formula  system  theory  remark  result
gaseous TaBr4  name: tantalum tetrabromide  B2GP-PLYP-D3(BJ)//ωB97X-D3(BJ)  not checked against measurements  ionization energy without geometry relaxation 6.95 eV; adiabatic ionization energy 6.71 eV; EA_v 1.71 eV; adiabatic EA 1.97 eV; vertical photodetachment energy of the anion 2.27 eV
gaseous Si(CF3)2  name: bis(trifluoromethyl)silicon  B2GP-PLYP-D3(BJ)//ωB97X-D3(BJ)  not checked against measurements  ionization energy without geometry relaxation 10.46 eV; adiabatic ionization energy (rearranged cation) 7.76 eV; EA_v 2.04 eV; vertical photodetachment energy of the anion 2.56 eV
gaseous Si(NMe2)3(OMe)  name: tris(dimethylamino)(methoxy)silane  r2SCAN-D4//ωB97X-D3(BJ)  not checked against measurements  ionization energy without geometry relaxation 7.12 eV; adiabatic ionization energy 6.78 eV
gaseous GeH3Ph  name: phenylgermane  B2GP-PLYP-D3(BJ)//ωB97X-D3(BJ)  not checked against measurements  ionization energy without geometry relaxation 9.21 eV; adiabatic ionization energy 8.97 eV
gaseous Co(CO)(NO)(N2)  name: carbonyl(dinitrogen)(nitrosyl)cobalt  ωB97M-V//ωB97X-D3(BJ)  spin-contaminated; not a one-electron transition, so may not be a spectrum's first strong band  ionization energy without geometry relaxation 7.46 eV
gaseous AlBr2  name: aluminium dibromide  CCSD(T)//ωB97X-D3(BJ)  not checked against measurements  ionization energy without geometry relaxation 8.46 eV; EA_v 1.98 eV; adiabatic EA 2.50 eV; vertical photodetachment energy of the anion 3.02 eV
gaseous RhFCl2  name: dichlorofluororhodium  B2GP-PLYP-D3(BJ)//ωB97X-D3(BJ)  not checked against measurements  ionization energy without geometry relaxation 10.55 eV; EA_v 3.53 eV
gaseous Sn(OH)2  name: dihydroxotin  B2GP-PLYP-D3(BJ)//ωB97X-D3(BJ)  not checked against measurements  ionization energy without geometry relaxation 9.95 eV; adiabatic ionization energy 9.50 eV; EA_v 0.25 eV; adiabatic EA 0.48 eV; vertical photodetachment energy of the anion 0.79 eV